Calculated properties

tetragonal Ni4Cu3 (No. 139) by r2SCAN meta-GGA -> mean density of states in a window of roughly ±0.2 eV centred on EF 0.920 states/eV per atom, near-EF spin polarization -62.81 %, largest single-site spin moment (m_max) 0.647 μB
hexagonal WPt3 (No. 194) by r2SCAN+D3(BJ)+SOC -> volume per atom 15.1 Å³ per atom